First-principles data

## Mg₂ZnC₃N₆ (No. 12)
r2SCAN meta-GGA results
lowest optical phonon at the zone centre (negative if imaginary): 134.8 cm⁻¹
mean electronic relative permittivity: 3.601
long-wavelength refractive index (mean over directions): 1.898

## SrIn₂P₂ (No. 166), at the lattice parameters of CaIn₂P₂
DFT (PBEsol) results
lowest optical phonon at the zone centre (negative if imaginary): 63.52 cm⁻¹

## WSn₃S₃Se₅ (No. 156)
rVV10 results
lowest optical phonon at the zone centre (negative if imaginary): 15.63 cm⁻¹

## CsCl-type rhodium aluminide, under uniaxial strain of +2% in the [110] direction, other dimensions fixed
DFT (PBEsol) results
lowest optical phonon at the zone centre (negative if imaginary): 261.6 cm⁻¹

## SrCu₂SiS₄ (No. 121), +1.2% (001) biaxial strain
r2SCAN meta-GGA results
lowest optical phonon at the zone centre (negative if imaginary): 50.70 cm⁻¹
mean electronic relative permittivity: 6.334
long-wavelength refractive index (mean over directions): 2.517

## Sc₂GaN₃ (No. 10)
DFT (PBEsol) results
lowest optical phonon at the zone centre (negative if imaginary): -71.03 cm⁻¹

## Mg₃SnSe₄ (No. 121)
r2SCAN meta-GGA results
lowest optical phonon at the zone centre (negative if imaginary): 49.55 cm⁻¹
mean electronic relative permittivity: 5.596
long-wavelength refractive index (mean over directions): 2.366
birefringence (extraordinary less ordinary index): -0.085

## K₂AuCuTe₂ (No. 187)
DFT (PBEsol) results
lowest optical phonon at the zone centre (negative if imaginary): 33.67 cm⁻¹

## MgRuSn (No. 47)
r2SCAN meta-GGA results
lowest optical phonon at the zone centre (negative if imaginary): 129.8 cm⁻¹

## Al₃InS₄Se₂ (No. 8)
HSE06 hybrid DFT results
lowest optical phonon at the zone centre (negative if imaginary): 55.41 cm⁻¹

## tungstenite (tungsten disulphide) (No. 194), strained +2.25% in shear between [112̄0] and [0001]
rVV10 results
lowest optical phonon at the zone centre (negative if imaginary): 22.83 cm⁻¹

## LiCu₃ (No. 221)
vdW-DF2 results
lowest optical phonon at the zone centre (negative if imaginary): 130.9 cm⁻¹

## TiRu₂IrAl₂ (No. 65)
HSE06 hybrid DFT results
lowest optical phonon at the zone centre (negative if imaginary): 127.1 cm⁻¹

## W₈NbMo (No. 2), -1.5% (001) biaxial strain
PET-OMAD-S (machine-learned potential) results
lowest optical phonon at the zone centre (negative if imaginary): 133.4 cm⁻¹

## Sc2CSb (P63/mmc)
DFT (PBEsol) results
lowest optical phonon at the zone centre (negative if imaginary): 60.42 cm⁻¹

## TiIrRhIn (No. 119), -1% (001) biaxial strain
r2SCAN meta-GGA results
lowest optical phonon at the zone centre (negative if imaginary): 138.7 cm⁻¹

## MgNi (No. 123)
DFT (PBEsol) results
lowest optical phonon at the zone centre (negative if imaginary): 278.2 cm⁻¹

## BaMgSe₂O₆ (No. 148)
HSE06 hybrid DFT results
lowest optical phonon at the zone centre (negative if imaginary): 48.72 cm⁻¹

## CaMg₃H₄As₄ (No. 3)
DFT (PBEsol) results
lowest optical phonon at the zone centre (negative if imaginary): 65.86 cm⁻¹

## Cd₂ZnTe₃ (No. 156), +0.5% (0001) biaxial strain
SevenNet-0 (machine-learned potential) results
lowest optical phonon at the zone centre (negative if imaginary): 27.78 cm⁻¹

## BaFe₂C₂ (No. 139)
r2SCAN meta-GGA results
lowest optical phonon at the zone centre (negative if imaginary): 88.95 cm⁻¹

## Ta₅V (No. 123)
HSE06 hybrid DFT results
lowest optical phonon at the zone centre (negative if imaginary): 48.52 cm⁻¹

## MgCd₂Hg₂Se₅ (No. 44)
r2SCAN meta-GGA results
lowest optical phonon at the zone centre (negative if imaginary): 16.96 cm⁻¹
mean lattice thermal conductivity at 300 K with a single isotope of each element: 1.004 W/(m K)

## ZrHfNbN₃ (No. 156), (0001) biaxial strain, ε_∥ = -2.25%, ε_⊥ = 0
DFT (PBEsol) results
lowest optical phonon at the zone centre (negative if imaginary): 136.0 cm⁻¹